Simulation summary

compound & symmetry & theory & theoretical band gap E$_g$ [eV] \\
\hline
RbPbP & P6$_3$mc & evGW0@PBEsol & 0.67 \\